DFT results

Fe3Cu in P6_3/mmc, no. 194 was studied in DFT-LDA, where its formation enthalpy equals 0.11 eV per atom.
Within r2SCAN meta-GGA, CaZrPb2O6 in F-43m, no. 216 is found to have a formation enthalpy of -2.21 eV per atom.
Within r2SCAN meta-GGA, In6AsSb5 in Pmmm is found to have a formation enthalpy of 0.13 eV per atom.
Within RPA@PBEsol, MnFe in P4/mmm, no. 123 (remark: doubtful: it includes the strain energy of another functional's geometry) is found to have a formation enthalpy of 0.17 eV per atom.
Within DFT (PBEsol), Sr2NiO3F in P4/nmm is found to have a formation enthalpy of -2.40 eV per atom.
TaNi6Ge in P4/mmm was studied in r2SCAN-L (remark: doubtful: it includes the strain energy of another functional's geometry), where its formation enthalpy equals -0.27 eV per atom.
La2Cu2Mg in Immm, no. 71 was studied in DFT (PBEsol), where its formation enthalpy equals -0.13 eV per atom.
Within r2SCAN+D3(BJ), Ba3SiI2 in Immm, no. 71 (remark: doubtful: it includes the strain energy of another functional's geometry) is found to have a formation enthalpy of -1.45 eV per atom.